Simulation summary

[HSE06 ΔSCF on r2SCAN+rVV10 geometries] clean GaN(10-10), surface Ga atom (bonded to H and 3 N; 0.1 Å below the adsorbate-free surface's top heavy atom) beside reacted B2H6 (rearranged), coverage 1.01 × 10¹⁴ cm⁻² (remark: its lab check passed, but had no case like this; its calibration, in a metal, may not carry over; other products may be lower): Ga 2p3/2 binding energy (referenced to the vacuum level of the adsorbate-free surface, calibrated to one measured line) = 1122.47 eV
[r2SCAN ΔSCF on r2SCAN+rVV10 geometries] clean GaAs(110), surface Ga atom (bonded to 2 As, and to F of the adsorbate; 0.3 Å below the adsorbate-free surface's top heavy atom) beside reacted NF3 (split into FN (on As and Ga) and 2 × F (on Ga)), coverage 0.74 × 10¹⁴ cm⁻² (remark: its lab check passed, but had no case like this; its calibration, in a metal, may not carry over; other products may be lower): Ga 2p3/2 binding energy (referenced to the vacuum level of the adsorbate-free surface, calibrated to one measured line) = 1122.20 eV
[PBEsol ΔSCF on r2SCAN+rVV10 geometries] hydroxylated β-Ga2O3(010), with 5.8 terminal OH and 5.8 bridging OH per nm², surface Ga atom (bonded to 5 O, and to O of the adsorbate; 1.8 Å below the adsorbate-free surface's top heavy atom) beside the adsorbed product of the step O-GaMe2* + N2O → O-GaMe(OMe)* + N2 (earlier: GaMe3 binds at O-H and loses Me as CH4), coverage 0.73 per nm² (remark: its lab check passed, but had no case like this; its calibration, in a metal, may not carry over; the product may have lower forms): Ga 2p3/2 binding energy (referenced to the vacuum level of the adsorbate-free surface, calibrated to one measured line) = 1122.09 eV